Calculated properties

## BeCdHgSe3 [P3m1]
GGA-PBEsol results
min. optical phonon freq. at Γ (imag. as negative): 20.61 cm^-1

## monoclinic Al1 B2 N4 Y1 [Pm]
GGA-PBE results
min. optical phonon freq. at Γ (imag. as negative): 39.57 cm^-1

## orthorhombic Cr1 F3 Na1 [Cmcm]
PET-OMat-S (machine-learned potential) results
min. optical phonon freq. at Γ (imag. as negative): -321.0 cm^-1

## rhombohedral Cd1 Pb4 Se1 Te4 [R3m]
GFN1-xTB (tight binding) results
min. optical phonon freq. at Γ (imag. as negative): 41.14 cm^-1

## rhombohedral C1 Ge1 Sn2 [R3m]
GGA-PBE results
min. optical phonon freq. at Γ (imag. as negative): 56.35 cm^-1

## fluorite-type CoSi2 [Fm-3m]
LDA results
min. optical phonon freq. at Γ (imag. as negative): 351.6 cm^-1

## rhombohedral Bi2Se3 [R-3m], at 6 GPa
PBE+D3(BJ) results
min. optical phonon freq. at Γ (imag. as negative): 53.66 cm^-1

## B2 AuCd [Pm3̄m], biaxially strained by +1.6% in the (001) plane
PET-MAD-S 1.6 (machine-learned potential) results
min. optical phonon freq. at Γ (imag. as negative): 106.5 cm^-1